According to HSEsol, the H_i–O_i center in alpha-quartz silicon dioxide (most stable geometry for each charge state) (remark: not checked against measurements) has a defect relaxation volume in charge state +1 at EF = E_VBM of 10.7 Å^3, a trace of the relaxation volume tensor for q = +1, EF at the CBM of 27.3 Å^3, a rate of change of the formation energy with equibiaxial tensile strain in (001), charge +1, Fermi level at the top of the valence band of -37 meV/%, a strain sensitivity of the defect formation energy under [100] uniaxial tensile stress, signed minimum over orientations (q = +1, Fermi level at VBM) of -24 meV/% and a max. dE_f/dε over orientations (uniaxial stress ∥ [100], tensile ε > 0, q = +1, EF = E_VBM) of -3 meV/%.
According to r²SCAN, off-center O on Al's site in PtAl2 (space group Fm-3m) (remark: a host atom left its site as it relaxed) has a defect relaxation volume (192-site supercell) of 1.8 Å^3, a minimum interatomic distance between the defect atom and Al of 1.80 angstrom, a Δr(O), displacement of the defect atom from the site centre of 1.32 angstrom and a Q_Bader(O), defect atom of -1.51 e.
At the DD-r2SCAN level, V_Si in 4H-carborundum (space group P6_3mc) (most stable geometry for each charge state) (remark: not checked against measurements) shows a defect relaxation volume in charge state -1 at EF = E_VBM of 2.5 Å^3, a trace of the relaxation volume tensor for q = -1, EF at the CBM of 2.0 Å^3, a rate of change of the formation energy with equibiaxial tensile strain in (001), charge -1, Fermi level at the top of the valence band of -35 meV/% and a rate of change of formation energy with axial tensile strain, stress applied along [100] only, charge -1, electron chemical potential at the valence band maximum of -14 meV/%.
At the DD-r2SCAN level, the Ge_Ga–V_N center in hexagonal gallium(III) nitride (most stable geometry for each charge state) (remark: not checked against measurements) shows a defect relaxation volume in charge state +1 at EF = E_VBM of -0.8 Å^3, a trace of the relaxation volume tensor for q = +1, EF at the CBM of 5.2 Å^3, a rate of change of the formation energy with equibiaxial tensile strain in (001), charge +1, Fermi level at the top of the valence band of 114 meV/% and a rate of change of formation energy with axial tensile strain, stress applied along [100] only, charge +1, electron chemical potential at the valence band maximum of 38 meV/%.
At the r²SCAN level, N migration by the interstitial mechanism in Rh (space group Fm-3m) (at the highest saddle for diffusion in three dimensions, N next to 3 Rh) (remark: rough, from a coarse k-mesh) shows a defect relaxation volume of 11.4 Å^3.
At the DD-r2SCAN level, N_i in beta-trisilicon tetranitride (most stable geometry for each charge state) (remark: not checked against measurements) shows a defect relaxation volume in charge state -1 at EF = E_VBM of 7.3 Å^3, a trace of the relaxation volume tensor for q = -1, EF at the CBM of 5.1 Å^3, a rate of change of the formation energy with equibiaxial tensile strain in (001), charge -1, Fermi level at the top of the valence band of -180 meV/%, a strain sensitivity of the defect formation energy under [100] uniaxial tensile stress, signed minimum over orientations (q = -1, Fermi level at VBM) of -210 meV/% and a max. dE_f/dε over orientations (uniaxial stress ∥ [100], tensile ε > 0, q = -1, EF = E_VBM) of 62 meV/%.
At the HSE level, the Na_Mg–V_Mg center in cubic magnesia (space group Fm-3m) (most stable configuration on the diffusion path) (remark: the pair may not be bound; a rival form or path lies close; not checked against measurements) shows a defect relaxation volume in charge state -3 at EF = E_VBM of 13.7 Å^3 and a trace of the relaxation volume tensor for q = -3, EF at the CBM of -17.3 Å^3.
At the r²SCAN level, a vacancy of O in monoclinic ZrO2 (space group P21/c) (in its lowest form at each charge) (remark: not checked against measurements) shows a defect relaxation volume in charge state +1 at EF = E_VBM of -1.6 Å^3 and a trace of the relaxation volume tensor for q = +1, EF at the CBM of -1.5 Å^3.
According to r²SCAN, H_i in monoclinic hafnium dioxide (most stable geometry for each charge state) (remark: not checked against measurements) has a defect relaxation volume in charge state +1 at EF = E_VBM of -0.1 Å^3, a trace of the relaxation volume tensor for q = +1, EF at the CBM of 0.8 Å^3, a rate of change of the formation energy with equibiaxial tensile strain in (001), charge +1, Fermi level at the top of the valence band of -34 meV/% and a rate of change of formation energy with axial tensile strain, stress applied along [100] only, charge +1, electron chemical potential at the valence band maximum of 24 meV/%.
According to r²SCAN, the Al_Si–N_Si center in diamond cubic elemental silicon (space group Fd-3m) (most stable geometry for each charge state) has a V_rel (q = 0) of -22.0 Å^3, a rate of change of formation energy with (001) in-plane biaxial tensile strain at charge 0 of 169 meV/%, a minimum ∂E_form/∂ε over orientations, uniaxial tension along [110] with lateral relaxation, charge state 0 of 76 meV/% and a rate of change of the formation energy with uniaxial-stress tensile strain along [110], q = 0, highest value over orientations of 82 meV/%.
According to HSE, V_P in zinc-blende gallium(III) phosphide (space group F-43m) (most stable geometry for each charge state) (remark: not checked against measurements) has a defect relaxation volume in charge state -1 at EF = E_VBM of -20.6 Å^3, a trace of the relaxation volume tensor for q = -1, EF at the CBM of -17.4 Å^3, a lower bound over defect orientations of the formation energy change per unit tensile biaxial strain in the (001) plane, charge -1, Fermi level at VBM of 31 meV/%, a biaxial strain coefficient of the defect formation energy ((001) plane, tensile positive), highest value over all orientations, charge state -1, Fermi energy at the valence-band edge of 324 meV/%, a strain sensitivity of the defect formation energy under [110] uniaxial tensile stress, signed minimum over orientations (q = -1, Fermi level at VBM) of 15 meV/% and a max. dE_f/dε over orientations (uniaxial stress ∥ [110], tensile ε > 0, q = -1, EF = E_VBM) of 158 meV/%.
According to RPBE, a vanadium substitutional complexed with a vacancy in fcc iridium (space group Fm-3m) (most stable configuration on the diffusion path) (remark: a rival form or path lies close; the same calculation in PBEsol missed its lab check) has a defect relaxation volume of -6.9 Å^3.
According to r²SCAN, interstitial F in cubic Sc2O3 (space group Ia-3) (in the lowest form on its migration path) (remark: not checked against measurements) has a defect relaxation volume in charge state -1 at EF = E_VBM of 6.6 Å^3 and a trace of the relaxation volume tensor for q = -1, EF at the CBM of 5.3 Å^3.
According to HSE, N_i in monoclinic hafnium zirconate (space group Pc) (chemically ordered alloy, most stable configuration at every charge state) (remark: not checked against measurements) has a defect relaxation volume in charge state -1 at EF = E_VBM of 5.0 Å^3, a trace of the relaxation volume tensor for q = -1, EF at the CBM of 3.2 Å^3, a rate of change of the formation energy with equibiaxial tensile strain in (001), charge -1, Fermi level at the top of the valence band of -43 meV/% and a rate of change of formation energy with axial tensile strain, stress applied along [100] only, charge -1, electron chemical potential at the valence band maximum of -2 meV/%.
At the RPBE level, Si_Ni in B2 nickel monoaluminide (space group Pm-3m) (remark: not checked against measurements) shows a defect relaxation volume of 4.9 Å^3, a biaxial strain coefficient of the formation energy, (001) plane, tensile strain positive of -32 meV/% and a strain derivative of the defect formation energy under uniaxial tension along [100] of -10 meV/%.
At the GGA-PBEsol level, Mg on In's site next to a vacancy of In in bixbyite In2O3 (space group Ia-3) (in the lowest form on its migration path) (remark: the pair may not be bound; a rival form or path lies close; not checked against measurements) shows a defect relaxation volume in charge state -4 at EF = E_VBM of 6.5 Å^3 and a trace of the relaxation volume tensor for q = -4, EF at the CBM of -14.7 Å^3.
According to HSE, Zn on Al's site in wurtzite AlN (space group P63mc) (in its lowest form at each charge) (remark: not checked against measurements) has a V_rel (q = 0) of 4.2 Å^3, a rate of change of formation energy with (001) in-plane biaxial tensile strain at charge 0 of -132 meV/% and a strain derivative of the defect formation energy under uniaxial tension along [100], charge state 0 of -47 meV/%.
At the DD-r2SCAN level, Cu on Ga's site in β-Ga2O3 (space group C2/m) (in its lowest form at each charge) (remark: not checked against measurements) shows a defect relaxation volume in charge state +1 at EF = E_VBM of 0.8 Å^3 and a trace of the relaxation volume tensor for q = +1, EF at the CBM of 7.9 Å^3.
At the DD-r2SCAN level, P_O in alpha-aluminium oxide (space group R-3c) (most stable geometry for each charge state) (remark: not checked against measurements) shows a defect relaxation volume in charge state +1 at EF = E_VBM of 15.9 Å^3, a trace of the relaxation volume tensor for q = +1, EF at the CBM of 24.0 Å^3, a rate of change of the formation energy with equibiaxial tensile strain in (001), charge +1, Fermi level at the top of the valence band of -403 meV/%, a strain sensitivity of the defect formation energy under [100] uniaxial tensile stress, signed minimum over orientations (q = +1, Fermi level at VBM) of -165 meV/% and a max. dE_f/dε over orientations (uniaxial stress ∥ [100], tensile ε > 0, q = +1, EF = E_VBM) of -115 meV/%.
According to RPBE, Fe_Co in alpha-cobalt metal (remark: this method missed its lab check) has a defect relaxation volume of 1.1 Å^3, a biaxial strain coefficient of the formation energy, (001) plane, tensile strain positive of -4 meV/% and a strain derivative of the defect formation energy under uniaxial tension along [100] of -1 meV/%.
At the r²SCAN level, C_i in cubic vanadium metal (space group Im-3m) (most stable position, C coordination: 6 V) (remark: run without spin, though r2SCAN would give the crystal moments; rough, from a coarse k-mesh) shows a defect relaxation volume of 7.3 Å^3.
According to r²SCAN, Ni_La in hexagonal lanthanum(III) oxide (space group P-3m1) (most stable geometry for each charge state) (remark: not checked against measurements) has a defect relaxation volume in charge state -1 at EF = E_VBM of -3.3 Å^3 and a trace of the relaxation volume tensor for q = -1, EF at the CBM of -3.6 Å^3.
According to r²SCAN, Pd_Al in cubic scandium trialuminide (space group Pm-3m) has a defect relaxation volume (216-site supercell) of -1.4 Å^3, a minimum interatomic distance between the defect atom and Al of 2.80 angstrom and a Q_Bader(Pd), defect atom of -1.84 e.
According to r²SCAN, interstitial Cu in zinc-blende SiGe (space group F-43m) (an ordered alloy, in its lowest form at each charge) (remark: not checked against measurements) has a defect relaxation volume in charge state +1 at EF = E_VBM of 7.4 Å^3, a trace of the relaxation volume tensor for q = +1, EF at the CBM of 4.6 Å^3, a rate of change of the formation energy with equibiaxial tensile strain in (001), charge +1, Fermi level at the top of the valence band of -51 meV/% and a rate of change of formation energy with axial tensile strain, stress applied along [110] only, charge +1, electron chemical potential at the valence band maximum of -24 meV/%.
According to DD-r2SCAN, interstitial O next to interstitial O in cubic Y2O3 (space group Ia-3) (in its lowest form at each charge) (remark: not checked against measurements) has a V_rel (q = 0) of 14.2 Å^3, a biaxial strain coefficient of the defect formation energy ((001) plane, tensile positive), lowest value over all orientations, charge state 0 of -170 meV/%, an upper bound over defect orientations of the formation energy change per unit tensile biaxial strain in the (001) plane, defect charge 0 of -123 meV/%, a minimum ∂E_form/∂ε over orientations, uniaxial tension along [110] with lateral relaxation, charge state 0 of -135 meV/% and a rate of change of the formation energy with uniaxial-stress tensile strain along [110], q = 0, highest value over orientations of 0 meV/%.
According to RPBE, Ge_Au in face-centered cubic gold (remark: the same calculation in PBEsol missed its lab check) has a defect relaxation volume of 0.9 Å^3, a biaxial strain coefficient of the formation energy, (111) plane, tensile strain positive of -4 meV/% and a strain derivative of the defect formation energy under uniaxial tension along [100] of -1 meV/%.
At the GGA-PBEsol level, Ga_Al in B2 ruthenium monoaluminide (space group Pm-3m) (remark: not checked against measurements) shows a defect relaxation volume of 0.3 Å^3, a biaxial strain coefficient of the formation energy, (001) plane, tensile strain positive of -4 meV/% and a strain derivative of the defect formation energy under uniaxial tension along [100] of -1 meV/%.
According to r²SCAN, Pd_Co in fluorite-type cobalt disilicide (remark: not checked against measurements) has a defect relaxation volume of 8.3 Å^3, a biaxial strain coefficient of the formation energy, (001) plane, tensile strain positive of -82 meV/% and a strain derivative of the defect formation energy under uniaxial tension along [100] of -26 meV/%.
According to DD-r2SCAN, interstitial N in C (space group Fd-3m) (in its lowest form at each charge) has a defect relaxation volume in charge state -1 at EF = E_VBM of 10.0 Å^3, a trace of the relaxation volume tensor for q = -1, EF at the CBM of 9.1 Å^3, a lower bound over defect orientations of the formation energy change per unit tensile biaxial strain in the (001) plane, charge -1, Fermi level at VBM of -749 meV/%, a biaxial strain coefficient of the defect formation energy ((001) plane, tensile positive), highest value over all orientations, charge state -1, Fermi energy at the valence-band edge of -72 meV/%, a strain sensitivity of the defect formation energy under [110] uniaxial tensile stress, signed minimum over orientations (q = -1, Fermi level at VBM) of -371 meV/% and a max. dE_f/dε over orientations (uniaxial stress ∥ [110], tensile ε > 0, q = -1, EF = E_VBM) of -12 meV/%.
At the r²SCAN level, Ga on Ti's site in rock-salt TiC (space group Fm-3m) (remark: not checked against measurements) shows a defect relaxation volume of 1.3 Å^3, a biaxial strain coefficient of the formation energy, (001) plane, tensile strain positive of -33 meV/% and a strain derivative of the defect formation energy under uniaxial tension along [100] of -13 meV/%.
According to HSEsol, K on Zn's site in wurtzite ZnO (in its lowest form at each charge) (remark: not checked against measurements) has a V_rel (q = 0) of 13.3 Å^3, a rate of change of formation energy with (001) in-plane biaxial tensile strain at charge 0 of -146 meV/%, a minimum ∂E_form/∂ε over orientations, uniaxial tension along [100] with lateral relaxation, charge state 0 of -44 meV/% and a rate of change of the formation energy with uniaxial-stress tensile strain along [100], q = 0, highest value over orientations of -31 meV/%.
At the r2SCAN (VASP) level, B on Ga's site at the extrinsic stacking fault on (111) in GaAs (space group F-43m) (charge 0) shows a V_rel (far from the fault) of -21.2 Å^3.